DFT results

an isolated system of one neutral vanadium atom and one neutral chromium atom (lowest electronic state found, relative to the separated-atom limit) was studied in scalar-relativistic PBE0 (remark: not checked against measurements), where its interaction energy (0.2 Å apart) equals 10323.7 eV, its interaction energy (0.25 Å apart) equals 6372.6 eV, its interaction energy (0.3 Å apart) equals 4082.3 eV, its interaction energy (0.35 Å apart) equals 2730.2 eV, its interaction energy (0.4 Å apart) equals 1907.8 eV and its interaction energy (0.45 Å apart) equals 1387.2 eV.
the gas-phase reaction B(OEt)3 → BH(OEt)2 + MeCHO was studied in transition-state theory on PBE0-D3(BJ) (remark: not checked against measurements), where its log10 of the high-pressure rate constant in s⁻¹ (200 °C) equals -17.2, its log10 of the high-pressure rate constant in s⁻¹ (300 °C) equals -11.7 and its log10 of the high-pressure rate constant in s⁻¹ (400 °C) equals -7.9.
Within HSE06 on r2SCAN geometries, InAs (F-43m) with Zn on 3.12% of the In sites (5.6×10²⁰ cm⁻³) (periodic array of neutral dopants, at the undoped r2SCAN+rVV10 lattice, no spin-orbit coupling) (remark: not checked against measurements) is found to have a Fermi level below the valence band edge of 0.190 eV and a Fermi level below the conduction band edge of 0.564 eV.
Within PBE0-D3(BJ)//ωB97X-D3(BJ), gaseous CuCl(NMe3) (name: chloro(trimethylamine)copper) (remark: not checked against measurements; the ion is at best metastable) is found to have an anion vertical detachment energy of 0.73 eV.
the oxidative attack of aqueous HO2⁻ on the Ge–Si bond of the GeH2(SiH3)–SiH3 cluster model of SiGe (1 further explicit water, etchant at 1 mol/L, multistep oxidation) was studied in r2SCAN-D4/SMD//B3LYP-D4 (remark: this method missed its lab check; with so few waters the separated reactants lie too high, so the etchant seems too reactive; ωB97M-V's barriers for Ge and SiGe are far above those from measured etch rates), where its Gibbs energy barrier at 25 °C (largest rise from the reactants or any minimum reached first) equals 28.6 kJ/mol and its log10 of the Eyring rate per bond in s⁻¹ (25 °C, 1 mol/L of etchant) equals 7.8.
The reaction Cl* + H* → HCl(g) (recombinative desorption) at the two atoms of one dimer (Si-Cl and Si-H) on otherwise H-covered Si (001)-2×1 surface with +1.5% in-plane lattice strain (surface cell area 2.44 nm²) was studied in r2SCAN+rVV10 (remark: a bare dimer is flat rather than buckled in some state; on this stretched face a flat dimer may be lower), where its zero-point correction to the reaction energy (to the separated products) equals -0.08 eV.
A vacant C site in 3C-carborundum [F-43m, #216] (3C polytype, charge +1, spin 1/2, about Cs symmetry, nucleus: Si with 4 C at 1.88 to 1.89 Å, 5.44 Å from the atom with the most spin, mean of 4 alike) was studied in DD-PBE0 on HSE06 geometries, where its net spin on the atom (in its Voronoi cell) equals 0.008 electrons.
the P21/c monoclinic phase of Hf0.5Zr0.5O2 with Gd dopants at 6.25% of cation sites and charge-neutralizing O vacancies at 1.56% of sites (relaxed lattice parameters and positions (zero stress), one Hf15Zr15Gd2O63 SQS, no configurational averaging) was studied in DFT-HSE06, where its mean static permittivity (at fixed strain) equals 18.0, its lowest principal static permittivity (at fixed strain) equals 15.6, its middle principal static permittivity (at fixed strain) equals 18.4 and its highest principal static permittivity (at fixed strain) equals 20.0.